Simulation summary

## Cd2FePt3 (space group P4/mmm), lattice parameters set to FePt3Zn2 values
HSE06 results
theoretical bandgap energy: 0.0 eV